Computed values

AMSET without the carriers' screening of phonons (r²SCAN's bands fitted to HSE06's, with spin-orbit coupling) gives InNaS2 in R-3m, rhombohedral a μe (AMSET, 900 K) of 10 cm² V⁻¹ s⁻¹, a maximum n-type power factor at 900 K (AMSET) of 10.1 μW/(cm K²), an n-type Seebeck coefficient S (10¹⁹ cm⁻³, 900 K, AMSET) of -422 μV/K, a zT_max (n-type, 900 K, assumed κ_lat) of 0.58, a μe (AMSET, 900 K, second-best axis) of 11 cm² V⁻¹ s⁻¹ and a Fröhlich scattering rate for electrons in the pristine material at 900 K of 395.6 per ps.
G0W0 from r²SCAN predicts that TiScN2 in R-3m, rhombohedral has a G0W0 electron lifetime at 2 eV of 2.5 fs, a G0W0 electron inelastic scattering length at 2 eV of 0.6 nm, a G0W0 electron inelastic scattering length at 5 eV of 0.5 nm, a G0W0 hole lifetime at 2 eV of 7.1 fs and a G0W0 hole inelastic mean free path at 2 eV of 4.2 nm.
DFT-r2SCAN gives ZnNi3 in I4/mmm, tetragonal a formation enthalpy of -0.10 eV per atom.
r²SCAN+rVV10 gives ordered In0.5Ga1.5O3 in P-1, triclinic a net magnetic moment μ of 0.00 μ_B/atom.
r²SCAN+U gives ScVO3 in Pnma a G of 82 GPa and a modulus of elasticity of 217 GPa.
DFT-PBEsol predicts that BiTiRuO6 in P312 (temperature: 300) (remark: without scattering by spins) has a largest eigenvalue of the κl tensor at 300 K (Peierls–Boltzmann equation, DFT-PBEsol) of 3.53 W/m-K, an orientation-averaged κph at 300 K with all elements monoisotopic, from PBEsol Boltzmann transport of 3.27 W/m-K, a κ_lat (a axis, 300 K, PBEsol BTE) of 3.53 W/m-K, a lattice thermal conductivity along the b axis at 300 K from the Boltzmann transport equation with PBEsol of 3.53 W/m-K and a phonon contribution to the thermal conductivity along c at 300 K (Peierls–Boltzmann equation, GGA-PBEsol) of 2.73 W/m-K.
DFT-r2SCAN predicts that FeRe3 in P63/mmc, hexagonal (remark: the magnetic order is undecided) has a largest site-resolved magnetic moment of 2.27 Bohr magnetons, a saturation magnetisation μ_0M_s of 0.37 T and a magnitude of the spin polarization at the Fermi level of 59 %.
DFT-HSE06 predicts that GaSb-I has a calculated Eg^dir of 0.75 eV, a density of 5.50 g/cm3 and an energy above the convex hull of competing phases of -252 meV/atom. Experiment gives it a band gap of 0.72 eV (cubic, 300 K) and a density of 5610 kg/m³ (zincblende, 298 K).
DFT-r2SCAN predicts that Y3Sb5O12 in I-43m, cubic has a bulk elastic modulus of 72 GPa.
DFT-r2SCAN predicts that olivine-type ScLiSiO4 has a density of 3.20 g/cm3, an energy above the convex hull of competing phases of -14 meV/atom and a cohesive energy of 6.32 eV per atom.
DFT-r2SCAN gives the (201) surface of SrSb3 in C2/m, monoclinic an E_surf of 0.44 J/m2.
DFT-r2SCAN predicts that HgNa2SiO4 in I-42m, tetragonal has a maximum electromechanical coupling coefficient k_t² of 3.0 %, a d33,max of 9.6 pC/N, an e33,max of 0.57 C m⁻², a largest thin-film transverse piezoelectric coefficient e31,f of 0.74 C m⁻², a maximum longitudinal piezoelectric voltage coefficient of 112.3 mV m/N and a highest thin-film figure of merit for energy harvesting (e31,f²/ε) of 7.0 GPa.